Simulation summary

With GGA-PBEsol, we obtain for Os2N (P6_3/mmc) a calculated VBM–CBM gap of 0.00 eV. Calculations on CdS (P3221) (on the lattice of HgS) with rev-vdW-DF2 yield a calculated VBM–CBM gap of 0.27 eV. In the lab, unstrained CdS (wurtzite, zincblende) shows a band gap of 2.42 eV (300 K, direct).